Simulation summary

When a surface Zr atom (bonded to 6 O; 1.4 Å below the adsorbate-free surface's top heavy atom) beside reacted SiMe3Cl (split into C3H9Si (on O) and Cl (on Zr)) on OH-terminated m-ZrO2(-111) (4.5 bridging OH nm⁻²) (coverage 0.75 per nm²) is calculated with PBEsol ΔSCF on r2SCAN+rVV10 geometries (remark: its lab check passed, but had no case like this; other products may be lower; less sure for a transition metal in a compound), the ΔBE(Zr 3d5/2) vs. the substrate peak is 0.33 eV.

When the silicon-nitrogen pair (SiIn–NO) in cubic In2O3 (charge +3, C1 symmetry, local vibrational mode: the 2nd highest of 6, shared by the defect's N and Si) is calculated with r2SCAN, the mode kinetic energy fraction on the defect N is 0.47, the mode kinetic energy fraction on the defect Si is 0.42, the modal KE fraction (O neighbour, 1.37 Å from defect N) is 0.04, the modal KE fraction (O neighbour, 1.73 Å from defect Si) is 0.03 and the angle of the mode eigenvector to a ⟨100⟩ axis at the defect's nitrogen atom is 24 deg.